{"compound": "cubic Ta6WSi (tantalum tungsten silicide)", "space_group": "Pm-3", "method": "SevenNet-0 (machine-learned potential)", "cell volume per atom [Å^3/atom]": 17.4}
{"compound": "rhombohedral TiZrNbN2 (titanium zirconium niobium nitride)", "space_group": "R3m", "method": "DFT-r2SCAN", "cell volume per atom [Å^3/atom]": 12.7}